Computed values

According to r2SCAN, ZrIrRhIn [#119] has a ρλ perpendicular to the c-axis of 110.9 10⁻¹⁶ Ω m² and a ρλ along the c-axis of 6.285 10⁻¹⁶ Ω m². At the r2SCAN level, HfZn2Sb [#119] shows a ρλ perpendicular to the c-axis of 14.80 10⁻¹⁶ Ω m² and a ρλ along the c-axis of 23.32 10⁻¹⁶ Ω m². According to PBEsol, MoNiAl2 [#225] (+3% biaxial strain in the (001) plane) has a ρλ perpendicular to the c-axis of 7.039 10⁻¹⁶ Ω m², a ρλ along the c-axis of 7.844 10⁻¹⁶ Ω m² and an average of the two in-plane principal stresses (tension taken as positive) of 6.127 GPa. According to PBEsol, TaSi [#141] has a ρλ perpendicular to the c-axis of 7.910 10⁻¹⁶ Ω m² and a ρλ along the c-axis of 8.413 10⁻¹⁶ Ω m². At the BEEF-vdW level, CaYSe2 [#166] shows a ρλ perpendicular to the c-axis of 16.37 10⁻¹⁶ Ω m² and a ρλ along the c-axis of 28.53 10⁻¹⁶ Ω m². At the PBEsol level, CaIn2Si2 [P-3m1] shows a ρλ perpendicular to the c-axis of 39.13 10⁻¹⁶ Ω m², a ρλ along the c-axis of 76.67 10⁻¹⁶ Ω m², a polycrystalline Poisson's ratio ν (Hill average) of 0.261, a polycrystalline longitudinal sound velocity of 4.515 km/s, a shear sound speed (polycrystalline) of 2.567 km/s and a Θ_D (elastic) of 295.8 K. At the PBEsol level, MoPt3 [#123] shows a ρλ perpendicular to the c-axis of 5.326 10⁻¹⁶ Ω m² and a ρλ along the c-axis of 11.65 10⁻¹⁶ Ω m². At the r2SCAN level, BaIrGa2 [R-3m] shows a ρλ perpendicular to the c-axis of 9.268 10⁻¹⁶ Ω m² and a ρλ along the c-axis of 42.72 10⁻¹⁶ Ω m².